{"compound": "Al2PtPd", "space_group": "P4/mmm", "method": "DFT-HSE06", "elastic stiffness c13 [GPa]": 168.6, "elastic stiffness c33 [GPa]": 204.8, "elastic stiffness c44 [GPa]": 87.24, "Poisson's ratio (Voigt–Reuss–Hill average)": 0.383}